Simulation summary

PBEsol ΔSCF on r²SCAN+rVV10 geometries gives a surface Cu atom (bonded to 9 Cu, and to N of the adsorbate; 0.2 Å above the adsorbate-free surface's top heavy atom; one of 2 alike) beside intact adsorbed SiMe(NMe2)3 on bare (111)-oriented copper surface (coverage 1.14 per nm²) (remark: its lab check passed, but had no case like this) a Cu 2p3/2 BE (vs. EF, one-point calibration to experiment) of 932.43 eV and a Cu 2p3/2 core-level shift with respect to the substrate line of -0.38 eV.

r²SCAN+rVV10 predicts that a rearranged form of bare monoclinic ZrO2(001), after replacing 5.6 O per nm² by 2 F each (1.07 nm² cell) has a ΔV_vac relative to the unmodified surface, referenced to the bulk-like potential in the slab interior of 0.79 eV.

LC-ωPBE-D3(BJ)/SMD//B3LYP-D4 with no outer waters predicts that the aqueous conversion of [Hf(C4H4O4)(OH)2(H2O)2] (octahedral, singlet, ligand bound by 2 carboxyl O) to [Hf(C4H5O4)(OH)3(H2O)2] (octahedral, singlet, ligand bound by 1 carboxyl O, protonated at carboxyl O) (balanced by liquid water; ligand, in any protonation state: succinate) (remark: not checked against measurements) has a standard Gibbs free energy change at 25 °C of 17.7 kJ/mol.

RPBE//r²SCAN+rVV10 gives the reaction Zr* + CO(g) → Zr(CO)* at a top Zr atom (originally bonded to 6 F; already out on the surface, 6.4 Å from its lattice site) on F-terminated m-ZrO2(-111) (18.0 F nm⁻²) (in a rebuilt form of the surface, 1.33 nm² cell) (remark: not checked against measurements; a state may be metastable; the surface has many rebuilt forms, and lower ones may exist; the surface is metastable, as it has a lower form) a reaction energy of the ligand's uptake of 0.34 eV.

B3LYP-D4/C-PCM predicts that the aqueous cleavage of the Ti-N bond of Ti(OH)3-NHTi(OH)3 (a cluster model of the oxidised surface of a nitride of Ti) by water (3 further explicit waters, in pure water, hydrolysis) (remark: this method missed its lab check; the metal has fewer neighbors than in many solids, so may react far more easily than its film; the metal may hold too few waters; ωB97M-V's barriers on metals are below measured ones; forms with a further bridge, which can be much lower, were left out) has a Gibbs free energy increase at 25 °C between the two points that define the ωB97M-V barrier of 27.8 kJ/mol.

r²SCAN on HSE06 geometries gives Te on Si's site next to Te on Si's site in diamond cubic Si [Fd-3m] (charge +1, spin 1/2, about C3v symmetry, nucleus: Si with 4 Si at 2.35 to 2.36 Å, 4.49 Å from the atom with the most spin, mean of 3 alike) (remark: probably depends on the cell's size) a local spin population from Voronoi analysis of 0.004 electrons.

G0W0@ωB97X-D3(BJ)//ωB97X-D3(BJ) gives gaseous Mg(thd) (name: (2,2,6,6-tetramethyl-3,5-heptanedionato)magnesium) (remark: not checked against measurements) a negative of the energy of occupied level 13 relative to vacuum, counted from the highest, degenerate levels grouped of 14.9 eV, a negative of the energy of occupied level 14 relative to vacuum, counted from the highest, degenerate levels grouped of 15.2 eV, a negative of the energy of occupied level 15 relative to vacuum, counted from the highest, degenerate levels grouped of 15.8 eV, a negative of the energy of occupied level 16 relative to vacuum, counted from the highest, degenerate levels grouped of 16.1 eV, a negative of the energy of occupied level 17 relative to vacuum, counted from the highest, degenerate levels grouped of 16.1 eV and a negative of the energy of occupied level 18 relative to vacuum, counted from the highest, degenerate levels grouped of 16.7 eV.

GGA-PBEsol gives Vac_W-mediated Pt_W diffusion in W (path: the lowest for long-range travel) a migration barrier Em of 1.74 eV.